Calculated properties

A freestanding 1.47-nm-diameter nanowire oriented along the [100] direction of RuAl (ruthenium aluminide) in Pm3̄m (38 atoms per unit cell, composition Al₁₉Ru₁₉, competing magnetic state with local moments up to 0.83 μ_B summing to 4.1 μ_B) was studied in RPBE on rescaled r2SCAN geometries (remark: functionals differ widely on its moments), where its ΔE per 38-atom cell with respect to the magnetic configuration with moments of up to 0.3 μB totalling 1.57 μB equals 0.006 eV.